Simulation summary

| Crystal | Space group | Functional | Result |
|---|---|---|---|
| BaLa3O3 | No. 156 | DFT-r2SCAN | theoretical band gap 0.00 eV |
| Ag2SiO5 | No. 1 | DFT-r2SCAN | formation energy -1.16 eV/atom |